| Compound | Space group | System | observed | Functional | Remark | Result |
|---|---|---|---|---|---|---|
| orthorhombic CoSe2 | Pnnm, No. 58 | Mg at the Co position, sublattice concentration 1/8 | - | optPBE-vdW | - | electronic DOS in a window of about ±0.4 eV centered on the Fermi energy 0.658 states/eV per atom |
| C11b Cr2Al | - | - | - | OFR2 | - | electronic DOS in a window of about ±0.4 eV centered on the Fermi energy 0.745 states/eV per atom |
| Sc2CoRuC4 | P-4m2, No. 115 | - | - | optB88-vdW | - | electronic DOS in a window of about ±0.4 eV centered on the Fermi energy 0.512 states/eV per atom |
| PtCu2Al2 | P3m1 | - | - | r²SCAN | - | electronic DOS in a window of about ±0.4 eV centered on the Fermi energy 0.317 states/eV per atom |
| Nb6FeSn | Pm-3, No. 200 | Co at the Fe position, sublattice concentration 1/4 | - | r²SCAN | - | electronic DOS in a window of about ±0.4 eV centered on the Fermi energy 0.933 states/eV per atom; spin polarization around the Fermi energy 19.40 %; highest spin magnetic moment among all atomic sites 2.697 μ_B |
| NiAuSnSb | P3m1 | As substituting for Sn, 1 in 9 | - | HSE | - | electronic DOS in a window of about ±0.4 eV centered on the Fermi energy 0.317 states/eV per atom |
| WTiSiGe3 | C2 | - | - | revTPSS | - | electronic DOS in a window of about ±0.4 eV centered on the Fermi energy 0.439 states/eV per atom |
| Mg3In | P6_3/mmc, No. 194 | Ge at the In position, sublattice concentration 1/12 | - | r2SCAN+rVV10 | - | electronic DOS in a window of about ±0.4 eV centered on the Fermi energy 0.402 states/eV per atom |
| Fe13In2Ga | Amm2, No. 38 | - | - | r²SCAN | - | electronic DOS in a window of about ±0.4 eV centered on the Fermi energy 0.543 states/eV per atom; spin polarization around the Fermi energy -42.88 %; highest spin magnetic moment among all atomic sites 2.806 μ_B; excess enthalpy over a mechanical mixture of Amm2 Fe13Ga3 and Amm2 Fe13In3 14.28 meV per atom |
| CoNiCr4S8 | I-4m2, No. 119 | - | - | GGA-PBEsol | doubtful | electronic DOS in a window of about ±0.4 eV centered on the Fermi energy 0.570 states/eV per atom; spin polarization around the Fermi energy 58.84 %; highest spin magnetic moment among all atomic sites 2.385 μ_B |
| TiNbZnSn | Pmmm, No. 47 | neutral Sn on the Ti site, supercell of 32 atoms | - | r²SCAN | - | electronic DOS in a window of about ±0.4 eV centered on the Fermi energy 0.476 states/eV per atom |
| Sr2CaAu | Pnma, No. 62 | - | - | N12-SX | - | electronic DOS in a window of about ±0.4 eV centered on the Fermi energy 0.718 states/eV per atom |
| CsF2 | I4/mmm, No. 139 | - | - | r²SCAN | - | electronic DOS in a window of about ±0.4 eV centered on the Fermi energy 0.578 states/eV per atom; Voigt–Reuss–Hill shear modulus 13.73 GPa; VRH Young's modulus 34.13 GPa; c11 33.25 GPa; c12 18.94 GPa; c13 1.97 GPa |
| La2Mo2O7 | I41/amd | S substituting for O (next to 4 La), 1 in 28 | - | optB88-vdW | - | electronic DOS in a window of about ±0.4 eV centered on the Fermi energy 0.329 states/eV per atom; spin polarization around the Fermi energy 86.50 %; total magnetization of the cell 15.93 μ_B; highest spin magnetic moment among all atomic sites 1.671 μ_B |
| MgY2Pd3Al4 | P-4m2, No. 115 | Pt at the Pd position (8-fold site), sublattice concentration 1/12 | - | HISS | - | electronic DOS in a window of about ±0.4 eV centered on the Fermi energy 0.448 states/eV per atom |
| ZrTaIr2Si2 | P21/m | - | - | r2SCAN+D3(BJ)-ATM+SOC | - | electronic DOS in a window of about ±0.4 eV centered on the Fermi energy 0.445 states/eV per atom |
| Pt2ZnAu | C2/c, No. 15 | - | - | r2SCAN+SOC | - | electronic DOS in a window of about ±0.4 eV centered on the Fermi energy 0.456 states/eV per atom; excess enthalpy over a mechanical mixture of Pmmn PtZn and Pmmn PtAu -11.77 meV per atom |
| AlPtNi12Cu2 | I4/mmm, No. 139 | - | - | r²SCAN | - | electronic DOS in a window of about ±0.4 eV centered on the Fermi energy 0.944 states/eV per atom; spin polarization around the Fermi energy -59.94 %; highest spin magnetic moment among all atomic sites 0.683 μ_B; excess enthalpy over a mechanical mixture of P4/mmm PtNi6Cu and P4/mmm AlNi6Cu -0.214 meV per atom |
| ZnPbSe2 | P4/mmm | - | - | TASK | - | electronic DOS in a window of about ±0.4 eV centered on the Fermi energy 0.150 states/eV per atom |
| Nb3PtS8 | P-3m1, No. 164 | - | - | r2SCAN+D3(BJ) | - | electronic DOS in a window of about ±0.4 eV centered on the Fermi energy 0.578 states/eV per atom; Voigt–Reuss–Hill shear modulus 22.23 GPa; VRH Young's modulus 56.32 GPa; c11 109.1 GPa; c12 32.83 GPa; c13 20.05 GPa |
| Ti3AlC2 | P63/mmc | P substituting for C, 1 in 16 | - | r²SCAN | - | electronic DOS in a window of about ±0.4 eV centered on the Fermi energy 0.311 states/eV per atom |
| SmCu2Si2 | C2/m | Ge substituting for Si, 1 in 12 | - | GGA-PBEsol | - | electronic DOS in a window of about ±0.4 eV centered on the Fermi energy 1.661 states/eV per atom; total magnetization of the cell 0.029 μ_B; highest spin magnetic moment among all atomic sites 5.465 μ_B |
| ScZr4TiSi4 | P4/m | Ge substituting for Si, 1 in 16 | - | HSE | - | electronic DOS in a window of about ±0.4 eV centered on the Fermi energy 0.611 states/eV per atom |
| luzonite Cu3AsS4 | - | Sn at the As position, sublattice concentration 1/4 | - | LDA | - | electronic DOS in a window of about ±0.4 eV centered on the Fermi energy 0.334 states/eV per atom |
| BaPt4Pd8 | C2/m, No. 12 | neutral Pd self-interstitial, supercell of 26 atoms | - | r2SCAN+D3(BJ)-ATM | - | electronic DOS in a window of about ±0.4 eV centered on the Fermi energy 1.017 states/eV per atom |
| ZrTa2Ge6 | C222 | - | - | optB86b-vdW | - | electronic DOS in a window of about ±0.4 eV centered on the Fermi energy 0.285 states/eV per atom |
| UPS | P4/nmm, No. 129 | - | ordered moment = 1.6 μB (ZrSiS type, for U) | r²SCAN | - | electronic DOS in a window of about ±0.4 eV centered on the Fermi energy 0.831 states/eV per atom; spin polarization around the Fermi energy 79.82 %; highest spin magnetic moment among all atomic sites 2.417 μ_B |
| MgSn4Se5 | C2/m, No. 12 | As at the Se position (site 2 of 3), sublattice concentration 1/15 | - | HSE | - | electronic DOS in a window of about ±0.4 eV centered on the Fermi energy 0.184 states/eV per atom |
| BaCa2Mg | P4/mmm, No. 123 | In at the Mg position, sublattice concentration 1/8 | - | GGA-PBEsol | - | electronic DOS in a window of about ±0.4 eV centered on the Fermi energy 1.226 states/eV per atom |
| Sr3AuIn3Ge2 | P31m, No. 157 | neutral In on the Ge site, supercell of 27 atoms | - | LDA | - | electronic DOS in a window of about ±0.4 eV centered on the Fermi energy 0.334 states/eV per atom |
| LaRuSn | C2/m | neutral Ru vacancy, 36-atom cell | - | HSE | - | electronic DOS in a window of about ±0.4 eV centered on the Fermi energy 0.354 states/eV per atom |
| Nb3Co8Al | P3m1, No. 156 | - | - | GGA-PBEsol | - | electronic DOS in a window of about ±0.4 eV centered on the Fermi energy 1.315 states/eV per atom; spin polarization around the Fermi energy -6.84 %; highest spin magnetic moment among all atomic sites 0.491 μ_B |